First-principles data

SrCaY₄O₈ (F-43m, cubic) by LDA (VWN) → directionally averaged hole effective mass (harmonic mean) 1.585 m_e